DFT results

When O_i in monoclinic O2Zr (charge 0, on the O site with 3 Zr at 2.05 to 2.16 Å) is calculated with r2SCAN (remark: such values missed their lab check, which had only other elements), the Zr 3d XPS binding energy shift from the pristine host (initial-state approximation, one atom 2.2 Å away from the defect center) is 0.29 eV, the Zr 3d XPS binding energy shift from the pristine host (initial-state approximation, one atom 2.3 Å away from the defect center) is 0.19 eV, the Zr 3d XPS binding energy shift from the pristine host (initial-state approximation, one atom 2.4 Å away from the defect center) is 0.24 eV, the Zr 3d XPS binding energy shift from the pristine host (initial-state approximation, one atom 3.1 Å away from the defect center) is 0.04 eV, the Zr 3d XPS binding energy shift from the pristine host (initial-state approximation, one atom 3.2 Å away from the defect center) is 0.05 eV and the Zr 3d XPS binding energy shift from the pristine host (initial-state approximation, one atom 3.3 Å away from the defect center) is 0.03 eV.
We ran r2SCAN on Sb_Hf in HfO4Zr (No. 7) (polar orthorhombic phase, Hf and Zr in alternate (001) planes, charge -1) (remark: such values missed their lab check, which had only other elements) and found that its Zr 3d XPS binding energy shift from the pristine host (initial-state approximation, one atom 3.4 Å away from the defect center) is -0.14 eV, its ΔE_B(Zr 3d) relative to the perfect crystal (initial state, mean of 2 atoms 3.5 Å from the defect centre) is -0.16 eV, its initial-state Zr 3d core-level binding-energy shift relative to the perfect crystal (single atom 3.6 Å from the defect center, lower value of the 2 inequivalent sites at that distance) is -0.21 eV, its initial-state Zr 3d core-level binding energy shift relative to the pristine crystal for an atom 3.6 Å from the defect center (higher value of 2 inequivalent site types at that distance) is -0.09 eV, its Hf 4f XPS binding energy shift from the pristine host (initial-state approximation, one atom 3.6 Å away from the defect center) is -0.29 eV and its Hf 4f XPS binding energy shift from the pristine host (initial-state approximation, one atom 3.7 Å away from the defect center) is -0.28 eV.